{"formula": "monoclinic barium tantalum oxide BaTa2O6", "sg": "#12", "xc": "PBEsol", "transverse speed of sound in a polycrystal [km/s]": 2.502, "elastic Debye temperature [K]": 333.4}
{"formula": "TiTaSi", "sg": "P31m", "xc": "HSE06", "remark": "doubtful: the average over energy may be far from the value at the Fermi level itself, and can even change the other way", "density of states within about 0.4 eV of the Fermi level [states/eV per atom]": 0.556}
{"formula": "tetragonal intermetallic Hf5Bi4", "sg": "#87", "case": "neutral Bi(i) center, 27-site supercell", "xc": "PBEsol", "density of states within about 0.4 eV of the Fermi level [states/eV per atom]": 0.790}
{"formula": "WRh3Al2", "sg": "P4/mmm", "xc": "HSE12s", "density of states within about 0.4 eV of the Fermi level [states/eV per atom]": 0.236}
{"formula": "Cu7In6", "sg": "R-3m", "case": "(10-11) surface, 4.4 Å film", "xc": "AM05", "work function [eV]": 3.97}
{"formula": "hexagonal W2N3", "case": "Br(N) center (3-fold site), 1-in-24 replacement", "xc": "optB88-vdW", "density of states within about 0.4 eV of the Fermi level [states/eV per atom]": 0.355}
{"formula": "TiMo3W2PtAl", "sg": "Pm", "xc": "EAM (force field)", "shear modulus (Hill average) [GPa]": 96.47, "Young's modulus (Hill average) [GPa]": 255.5, "highest zone-centre vibration of the computed cell [cm⁻¹]": 390.3, "energy of mixing from TiMo5PtAl and TiW5PtAl in the Pmm2 structure [meV/atom]": 2.712, "Poisson's ratio (Hill average)": 0.324, "longitudinal speed of sound in a polycrystal [km/s]": 5.653}
{"formula": "tetragonal intermetallic ZrRh5In4", "sg": "#123", "xc": "r²SCAN", "lattice constant a [Å]": 3.275, "lattice constant c [Å]": 15.61, "density [g/cm³]": 10.57, "mean distance to the nearest neighbour [Å]": 2.781, "shortest distance between two atoms [Å]": 2.774}